formula  method  remark  breaking Br-H bond distance at the TS [Å]  absolute value of the transition-state imaginary frequency, frozen slab [1/cm]  Bader charge on the adsorbate in the transition state (net) [e]  E_ZPE(TS) − E_ZPE(IS) [eV]
reaction HBr* → Br* + H* on Si/Ti-terminated C54-TiSi2(131) (axes a < b < c)  rev-vdW-DF2  the saddle is mainly another motion than the bond's breaking  1.47  289  -0.07  -0.03